First-principles data

Formula & Symmetry & Theory & Remark & Formation energy from the elements [eV/atom] \\
\hline
HfCr3C2N2 & C2/m & PBEsol & - & -0.4 \\
ordered W$_{0.5}$Mo$_{0.5}$S$_3$ & P3m1 & mBEEF & doubtful: it includes the strain energy of another functional's geometry & 0.0 \\
thallium nickel selenide Tl$_2$Ni$_3$Se$_4$ & Fmmm & SevenNet-0 (machine-learned potential) & doubtful: it relaxed to a cell whose proportions differ from the given one's by over 8% & -0.3 \\
CoIr$_2$Ni$_3$Pd$_2$Si$_4$ & Pmm2 & SevenNet-0 (machine-learned potential) & - & -0.6 \\